Calculated properties

delafossite AlCuO2 (space group R-3m, #166) by DFT-r2SCAN -> total magnetic moment per atom 0.00 μB/atom
Gd2Na2Cs4H3F9 (space group Pm-3m, #221) by DFT-r2SCAN -> modulus of elasticity in shear 18 GPa, E 46 GPa
Lu2Pd (space group I4/mmm), (103) surface by r2SCAN+rVV10 -> workfunction 3.46 eV
PtHf3Sb7 (space group Pnma, #62) by DFT-r2SCAN -> calculated E_gap 0.00 eV